Cd6ZnS4Se3 in R3m, neutral Cd vacancy (site 4 of 6), 42-atom cell / PBEsol (remark: doubtful: the moment doesn't fit the electron count, so bands are partly filled on this k-mesh) / total spin moment per cell 0.720 μB / largest local magnetic moment (spin contribution) 0.097 μB
wolframite-type MgMoO4 in P2/c, As substituting for Mo, 1 in 4 / LDA / total spin moment per cell 1 μB / largest local magnetic moment (spin contribution) 0.369 μB
rhombohedral Sr₃NiPbO₆ in No. 167, Se_O defect, 1 in 24 / r2SCAN / total spin moment per cell 8 μB / largest local magnetic moment (spin contribution) 1.629 μB
monoclinic Na₂TlInS₄ in No. 10, V_Tl⁰ defect, 32-atom cell / rVV10 / total spin moment per cell 2.99 μB / largest local magnetic moment (spin contribution) 0.233 μB
tetragonal Ag₂MnI₄ in No. 111, Ga_Mn defect, 1 in 4 / optPBE-vdW / total spin moment per cell 16 μB / largest local magnetic moment (spin contribution) 4.238 μB
K2H2MnOF5 in P21/m, S substituting for O, 1 in 4 / r2SCAN (remark: not the ground state) / total spin moment per cell 16 μB / largest local magnetic moment (spin contribution) 3.438 μB
Cs2TlCl5 in I4mm, neutral Tl vacancy, 32-atom cell / PBEsol / total spin moment per cell 1 μB / largest local magnetic moment (spin contribution) 0.305 μB
Te₂As₂Se, Sc_Te defect in a sheet, 1 in 24 / r2SCAN+D3(BJ) / total spin moment per cell 1 μB / largest local magnetic moment (spin contribution) 0.224 μB